Calculated properties

According to HSE06, N at the O position (site 2 of 3) in HgZn3O4 (Pmn21) (1 out of 16) (remark: doubtful: it includes the strain energy of another functional's geometry) has an energy of substitution of 4.67 eV.
According to PBEsol, Sb at the Co position in D019 WCo3 (1 out of 18) has an energy of substitution of 1.87 eV.
According to PBEsol, Cl substituting for Se in Cd2HgS2Se (Imm2) (1 in 5) has an energy of substitution of -0.07 eV.
At the r²SCAN level, a substitutional Bi dopant in Cu (1 out of 27) (remark: doubtful) shows an energy of substitution of 1.96 eV.
According to r²SCAN, vanadium at the Ni position in NiTa2O6 (P42/mnm) (1 out of 4) has an energy of substitution of -2.47 eV.
According to PET-OMat-S (machine-learned potential), Ge substituting for Bi in Ba2SrNBi (P2/m) (1 in 6) has an energy of substitution of 1.59 eV.
At the MACE-MPA-0 (machine-learned potential) level, Co at the Fe position in YFeIrSi2 (I-4m2) (1 out of 5) shows an energy of substitution of -0.29 eV.
At the HSE06 level, Ga at the Ge position in Na2CdGeSe4 (I-4) (1 out of 4) shows an energy of substitution of 0.77 eV.
According to PBEsol, P substituting for Si (site 1 of 8) in GeSi8C (R3m) (1 in 32) has an energy of substitution of -0.59 eV.
According to PET-OMat-S (machine-learned potential), Ta at the vanadium position in TiV4W (F-43m) (1 out of 16) has an energy of substitution of 0.56 eV.
At the HSE06 level, Sb at the Bi position in Au6Sn2Bi (C2/c) (1 out of 4) shows an energy of substitution of 0.10 eV.
At the HSE06 level, Sn at the As position in Rb5AgAs2 (R-3m) (1 out of 8) shows an energy of substitution of 1.35 eV.
According to PET-OMat-S (machine-learned potential), Bi at the Te position (next to 3 Hf) in a sheet of Hf2TiSe2Te4 (1 out of 12) has an energy of substitution of 1.69 eV.
At the optB88-vdW level, Cu at the As position in Ag3AsO4 (P-43n) (1 out of 4) (remark: doubtful: it includes the strain energy of another functional's geometry) shows an energy of substitution of 4.76 eV.
At the PBEsol level, Li at the Mg position in MgW2O6 (Pmn21) (1 out of 4) shows an energy of substitution of -0.26 eV.
According to PBEsol, Zn at the Ga position (site 6 of 7) in Ga7P6As (R3m) (1 out of 21) (remark: doubtful: it relaxed to a cell whose proportions differ from the given one's by over 8%) has an energy of substitution of 0.76 eV.
According to rev-vdW-DF2, Au substituting for Cu in ZrNiCuAl (F-43m) (1 in 8) (remark: doubtful: it includes the strain energy of another functional's geometry) has an energy of substitution of -0.01 eV.
According to SCAN+rVV10, P at the S position (site 1 of 3) in Cu2GeS3 (Fdd2) (1 out of 12) (remark: doubtful: it includes the strain energy of another functional's geometry) has an energy of substitution of 1.18 eV.
According to r2SCAN+D3(BJ)-ATM, I at the Se position (site 3 of 5) in Hf3Ti2Se10 (P-3m1) (1 out of 30) (remark: doubtful: it includes the strain energy of another functional's geometry) has an energy of substitution of 0.56 eV.
At the BEEF-vdW level, Sb at the Nb position (site 1 of 2) in CoNb3S6 (P6322) (1 out of 12) (remark: doubtful: it includes the strain energy of another functional's geometry) shows an energy of substitution of 4.89 eV.
According to PBEsol, Zn at the Pt position (site 3 of 4) in MoPt9In2 (P4/mmm) (1 out of 18) has an energy of substitution of 0.02 eV.
At the r2SCAN+rVV10 level, Al at the Sn position in SrLa2SnO6 (P21/c) (1 out of 4) (remark: doubtful: it includes the strain energy of another functional's geometry) shows an energy of substitution of -1.22 eV.
At the r²SCAN level, Zr at the Y position (next to 3 S, 1 Se and 2 Si) in Y4SiSeS2 (P2/m) (1 out of 16) shows an energy of substitution of 1.21 eV.
According to HSE06, Pd substituting for Co in Co2B (I4/mcm) (1 in 16) (remark: doubtful: the cells may be in different spin or electronic states, so their differences needn't come from the stated change) has an energy of substitution of -0.60 eV.
According to HSE06, W at the Ge position in Zr3GeO8 (I-42m) (1 out of 4) has an energy of substitution of 1.23 eV.
According to BEEF-vdW, Mg substituting for In in AuAg3In (R3m) (1 in 7) (remark: doubtful: it includes the strain energy of another functional's geometry) has an energy of substitution of -0.63 eV.
According to PET-OMat-S (machine-learned potential), Li at the Cu position (site 1 of 4) in PdAu2Cu4Sn5 (P3m1) (1 out of 12) has an energy of substitution of -0.26 eV.
According to AM05, Pd substituting for Y in AlB2-type YB2 (P6/mmm) (1 in 18) (remark: doubtful: it includes the strain energy of another functional's geometry) has an energy of substitution of 2.01 eV.
According to SOGGA, Pb at the Ag position in Sc2IrAg (P4/mmm) (1 out of 8) (remark: doubtful: it includes the strain energy of another functional's geometry) has an energy of substitution of 0.32 eV.
At the PBEsol+D3(BJ) level, Lu substituting for Sb in rhombohedral Sb2Te3 (R-3m) (1 in 14) (remark: doubtful: it includes the strain energy of another functional's geometry) shows an energy of substitution of -2.58 eV.
At the r²SCAN level, I at the S position (site 1 of 2) in Zn5S2SeTe2 (Cm) (1 out of 6) shows an energy of substitution of 2.36 eV.
At the PBEsol level, Mn at the In position in TlSe-type InGaTe2 (1 out of 8) (remark: doubtful: the cell's symmetry or starting geometry may have kept it from a lower structure) shows an energy of substitution of 1.91 eV.